Calculated properties

Within HSE, an O vacancy in the interfacial region of orthorhombic Hf0.5Zr0.5O2(100) on amorphous SiO2 (interface 1 + 0.7 Å into o-Hf0.5Zr0.5O2, 1 hafnium + 1 zirconium neighbours) (remark: one site in one model; this method missed its lab check) is found to have a vertical level above valence band of orthorhombic Hf0.5Zr0.5O2 (charge +2 to +1) of 5.62 eV, a reorganization energy in the final charge state, q = +2 → +1 of 1.19 eV, a vertical level above valence band of orthorhombic Hf0.5Zr0.5O2 (charge +1 to +2) of 2.98 eV, a reorganization energy in the final charge state, q = +1 → +2 of 1.45 eV and a configuration coordinate displacement ΔQ for the +2/+1 transition of 5.3 amu^½ Å.